Compound & Space group & Case & Functional & Remark & Result \\
\hline
Ir2SnSi2 & I4/mmm & - & r²SCAN+rVV10 & - & density 11.27 g/cm³; energy above competing phases 258 meV/atom; cohesive energy 5.98 eV/atom; states at Fermi level 0.33 per eV per atom \\
monoclinic Ni9Al2O12 & C2/m & - & r²SCAN+U & - & formation energy -1.66 eV/atom \\
trigonal TlGeAsO6 & P312 & - & r²SCAN+rVV10 & - & volume 11.0 Å³/atom \\
(112)-oriented tetragonal TaPd12Al3 surface & P4/mmm & - & r2SCAN & - & work function 4.51 eV \\
(110)-oriented cubic Sr8Al12AsO24I surface & P-43m & - & r2SCAN & may be polar & surface energy 1.17 J/m2 \\
Ba5Hf4TaN10 & P4/n & - & r²SCAN+rVV10 & - & shear modulus 44 GPa; Young's modulus 117 GPa \\
TaCr2 & Fd-3m & - & PBEsol & - & bulk modulus 262 GPa \\
cubic GdBi3O6 & Ia-3 & - & r2SCAN & - & volume 16.7 Å³/atom \\
KGd3MgHfO8 & P-421m & - & r2SCAN & - & volume 13.9 Å³/atom \\
SnB4O7 & P-1 & - & r2SCAN & - & magnetic moment 0.00 μB/atom \\
Mg3V2O8 & P21/c & (110) surface & the study of adsorption in HSE06 (starting from r²SCAN's structures) & - & adsorption energy of OH by HSE06 2.24 eV \\
tetragonal Nb24O25 & P4/mmm & - & r2SCAN & - & shear modulus 129 GPa; Young's modulus 331 GPa \\
Ac4O5Te & P-3m1 & - & r2SCAN & - & theoretical band gap 1.52 eV \\
tetragonal SrPbSeIF & P4/nmm & hydrogen interstitial defect & the study of a defect (r²SCAN, against HSE06's band edges) & - & defect's formation energy in mid-gap, under the growth that favours it 1.84 eV \\
trigonal NaTi2O2N & P-3m1 & - & r2SCAN & - & shear modulus 115 GPa; Young's modulus 283 GPa \\
orthorhombic Mn3Pd2 & Pmmm & - & r²SCAN+rVV10 & - & largest atomic moment 4.11 μB; magnetisation 0.00 T; size of the spin polarisation at Fermi level 0.00 %; lead of parallel spins over the best other order -216 meV per magnetic atom \\
trigonal CaSb2Br2 & P-3m1 & - & vdW-DF3-opt2 & - & volume 33.9 Å³/atom \\
hexagonal Sc2Nb2AlC2Br & P6_3/mmc & - & r2SCAN & - & formation energy -0.84 eV/atom \\
hexagonal Ho3Ac(OH)12 & P-6 & - & r2SCAN & - & formation energy -2.09 eV/atom \\
rhombohedral CoPdPt2 & R3m & - & r2SCAN & - & magnetic moment 0.75 μB/atom \\
Li2SrGeTe4 & I-42m & - & r²SCAN+rVV10 & - & shear modulus 15 GPa; Young's modulus 38 GPa \\
TiB4 & C2/m & (001) surface & r2SCAN & - & work function 6.00 eV \\
trigonal Al5Si4C4N5 & P3m1 & - & G0W0 from r²SCAN, before the exciton & - & theoretical band gap by G0W0, before the exciton 1.54 eV \\
Ga2SiTe & P-4m2 & face: (0 0 1) & r²SCAN+rVV10 & - & surface energy of the lowest termination of (001) 0.69 J/m² \\